DD-r²SCAN run on monoclinic zirconia [P2₁/c], niobium–oxygen defect pair (Nb_Zr–Oᵢ), most stable configuration of each charge state (remark: not checked against measurements) finished: relaxation volume (charge -2, Fermi level at the valence band top) = 1.3 Å³, relaxation volume (charge -2, Fermi level at the conduction band bottom) = 0.7 Å³
DD-r²SCAN run on α-alumina [R3̄c], calcium–hafnium defect pair (CaAl–HfAl), most stable configuration of each charge state (remark: not checked against measurements) finished: relaxation volume (charge -1, Fermi level at the valence band top) = 24.3 Å³, relaxation volume (charge -1, Fermi level at the conduction band bottom) = 16.3 Å³
r2SCAN meta-GGA run on low quartz (silica), nitrogen–tin defect pair (NO–SnSi), most stable configuration of each charge state (remark: not checked against measurements) finished: relaxation volume (charge -1, Fermi level at the valence band top) = 18.9 Å³, relaxation volume (charge -1, Fermi level at the conduction band bottom) = 4.0 Å³, slope of the formation energy with tensile biaxial strain in the (001) plane (charge -1, Fermi level at the valence band top) = -91 meV/%, slope of the formation energy with tensile strain under uniaxial stress along [100] (charge -1, Fermi level at the valence band top, minimum over orientations) = -68 meV/%, slope of the formation energy with tensile strain under uniaxial stress along [100] (charge -1, Fermi level at the valence band top, maximum over orientations) = 3 meV/%
DD-r²SCAN run on aluminum nitride, hafnium–magnesium defect pair (HfAl–MgAl), most stable configuration of each charge state (remark: not checked against measurements) finished: relaxation volume (charge 0) = 12.0 Å³, slope of the formation energy with tensile biaxial strain in the (001) plane (charge 0) = -349 meV/%, slope of the formation energy with tensile strain under uniaxial stress along [100] (charge 0, minimum over orientations) = -133 meV/%, slope of the formation energy with tensile strain under uniaxial stress along [100] (charge 0, maximum over orientations) = -120 meV/%
HSE06 hybrid DFT run on 4H-silicon carbide, phosphorus–nitrogen defect pair (P_Si–Nᵢ), most stable configuration of each charge state (remark: the pair may not be bound; not checked against measurements) finished: relaxation volume (charge +2, Fermi level at the valence band top) = 8.1 Å³, relaxation volume (charge +2, Fermi level at the conduction band bottom) = 8.8 Å³, slope of the formation energy with tensile biaxial strain in the (001) plane (charge +2, Fermi level at the valence band top) = -300 meV/%, slope of the formation energy with tensile strain under uniaxial stress along [100] (charge +2, Fermi level at the valence band top, minimum over orientations) = -193 meV/%, slope of the formation energy with tensile strain under uniaxial stress along [100] (charge +2, Fermi level at the valence band top, maximum over orientations) = -25 meV/%
HSE06 hybrid DFT run on HfO2 [Pca21], La on Hf's site next to La on Hf's site, in its lowest form at each charge (remark: the pair may not be bound; not checked against measurements) finished: relaxation volume (charge -2, Fermi level at the valence band top) = 29.5 Å³, relaxation volume (charge -2, Fermi level at the conduction band bottom) = 26.7 Å³, slope of the formation energy with tensile biaxial strain in the (001) plane (charge -2, Fermi level at the valence band top) = -525 meV/%, slope of the formation energy with tensile strain under uniaxial stress along [100] (charge -2, Fermi level at the valence band top) = -122 meV/%
DD-r²SCAN run on silicon, sulfur–selenium defect pair (SSi–SeSi), most stable configuration of each charge state finished: relaxation volume (charge 0) = 3.3 Å³, slope of the formation energy with tensile biaxial strain in the (001) plane (charge 0) = -26 meV/%, slope of the formation energy with tensile strain under uniaxial stress along [110] (charge 0, minimum over orientations) = -33 meV/%, slope of the formation energy with tensile strain under uniaxial stress along [110] (charge 0, maximum over orientations) = 8 meV/%
DD-r²SCAN run on indium phosphide, scandium substituting for indium (ScIn), most stable configuration of each charge state finished: relaxation volume (charge 0) = 1.4 Å³, slope of the formation energy with tensile biaxial strain in the (001) plane (charge 0) = -6 meV/%, slope of the formation energy with tensile strain under uniaxial stress along [110] (charge 0) = -3 meV/%